DFT results

SiH2(NEt2)2 adsorbed on bare NiSi(010), in the setting Pnma, whose b is the shortest axis, molecular adsorption, coverage 0.44 nm⁻² by rev-vdW-DF2 (remark: the thin slab distorts; the surface is metastable, as it has a lower form) → shortest bond from adsorbate Si to surface Ni 2.25 Å
SiH3Cl adsorbed on bare NiAl(110), coverage 1.08 per nm², intact by RPBE (remark: partly dissociated, with a bond stretched by over 18%; at best metastable, as a reacted form is lower in r2SCAN+rVV10) → shortest bond from adsorbate Si to surface Ni 2.32 Å